Computed values

Q: What does r²SCAN give for a neutral V vacancy (site 1 of 2) in CaHfV2O8 in I-4m2 (36-atom cell, from the pure elements)?
A: The E_form is 13.43 eV.

Task: estimate the r²SCAN result for a neutral Ir-on-Al antisite defect (site 1 of 3) in La2IrAu3Al4 in P-4m2 (30-atom supercell, referenced to the pure elements).
Answer: E_form 1.73 eV

Q: What does r²SCAN give for a neutral Pd-on-Sn antisite in Pd8AuSn2 in Immm (33-atom cell, from the pure elements)?
A: The E_form is 2.48 eV.

Q: What does optB86b-vdW give for a neutral vacant Mo site (site 1 of 2) in ordered W0.2Mo0.8N in P-6m2 (40-atom supercell, referenced to the pure elements) (remark: doubtful: it includes the strain energy of another functional's geometry)?
A: The E_form is 0.00 eV.

Task: estimate the AM05 result for a neutral vacant Sb site (site 1 of 2) in Pd12CuSb3 in P4/mmm (32-atom supercell, referenced to the pure elements) (remark: doubtful: it includes the strain energy of another functional's geometry).
Answer: E_form 3.45 eV

Q: What does r²SCAN give for a neutral Zn-on-Mg antisite defect in MgIrZn in C2/m (36-atom supercell, referenced to the pure elements)?
A: The E_form is 0.81 eV.

Task: estimate the GGA-PBEsol result for a neutral Si-on-Ge antisite in GeSi5 in P63mc (48-atom cell, Ge-rich).
Answer: E_form -0.11 eV

Task: estimate the GGA-PBEsol result for a neutral vacant Co site in Fe3Co4Pt in I4/mmm (32-atom supercell, referenced to the pure elements).
Answer: E_form 1.41 eV

Q: What does PBEsol+D3 give for a neutral vacant Te site (site 3 of 4) in ordered Cd0.25Hg0.75Te in R3m (32-atom supercell, referenced to the pure elements) (remark: doubtful: it includes the strain energy of another functional's geometry)?
A: The E_form is 3.07 eV.

Q: What does r²SCAN give for a neutral S vacancy (next to 3 Bi and 3 Pb) in Pb2Bi2S3Po2 in P-3m1 (36-atom cell, from the pure elements) (remark: doubtful: it includes the strain energy of another functional's geometry)?
A: The E_form is 2.23 eV.

Task: estimate the MACE-MPA-0 (machine-learned potential) result for a neutral Se vacancy (next to 1 Cu, 1 Sc and 2 Zr) in ScCuZrSe4 in Imma (28-atom cell, from the pure elements).
Answer: E_form 2.72 eV

Q: What does DFT-LDA give for the neutral C interstitial in AgCu9 in Cmmm (50-atom cell, Cu-rich growth conditions) (remark: doubtful: it includes the strain energy of another functional's geometry)?
A: The E_form is 2.22 eV.

Task: estimate the r²SCAN+SOC result for a neutral Sn-on-Ca antisite defect (site 1 of 4) in Ca7Sn2GeN2 in Cmmm (24-atom supercell, referenced to the pure elements) (remark: doubtful: it includes the strain energy of another functional's geometry).
Answer: E_form 1.82 eV

Q: What does GGA-PBEsol give for a neutral Y-on-Ga antisite defect (site 1 of 3) in MgY4Ga3 in P4/mmm (32-atom supercell, referenced to the pure elements)?
A: The E_form is 2.54 eV.

Task: estimate the GGA-PBEsol result for a neutral vacant Se site in KBiSSe in R3m (28-atom supercell, referenced to the pure elements).
Answer: E_form 2.10 eV

Task: estimate the GGA-PBEsol result for a neutral vacant Sn site in TiRh2Sn in I4/mmm (32-atom supercell, referenced to the pure elements).
Answer: E_form 2.66 eV

Q: What does r²SCAN+SOC give for a neutral vacant Bi site in Pd3Bi2S2 in I213 (28-atom supercell, referenced to the pure elements) (remark: doubtful: it includes the strain energy of another functional's geometry)?
A: The E_form is 1.14 eV.

Task: estimate the r²SCAN result for a neutral Zn-on-Sn antisite defect in La2Zn5Sn in P21/m (32-atom supercell, referenced to the pure elements).
Answer: E_form 1.30 eV

Task: estimate the r²SCAN result for a neutral vanadium-on-Cr antisite defect in V2MoCr in Fm-3m (32-atom supercell, referenced to the pure elements).
Answer: E_form -0.22 eV

Q: What does r²SCAN+rVV10 give for a neutral Se vacancy (site 2 of 3) in Pt4SSe3Te4 in Pm (24-atom cell, from the pure elements)?
A: The E_form is 1.66 eV.

Task: estimate the GGA-PBEsol result for a neutral Ga-on-Al antisite defect (next to 4 N) in Ga6Al2N5As3 in P1 (32-atom supercell, referenced to the pure elements) (remark: doubtful: it relaxed to a cell whose proportions differ from the given one's by over 8%).
Answer: E_form 1.38 eV

Q: What does GGA-PBEsol give for a neutral vacant Sc site (site 1 of 4) in ordered YSc2.5Ga0.5N4 in C222 (32-atom supercell, referenced to the pure elements)?
A: The E_form is 8.44 eV.

Q: What does vdW-DF-C09 give for the neutral Cu self-interstitial in LaCu4AsP2 in P4/nmm (32-atom supercell, referenced to the pure elements) (remark: doubtful: it includes the strain energy of another functional's geometry)?
A: The E_form is 0.41 eV.

Q: What does r²SCAN+D3(BJ) give for a neutral P-on-As antisite defect in ordered InP0.75As0.25 in P3m1 (32-atom supercell, referenced to the pure elements)?
A: The E_form is -0.03 eV.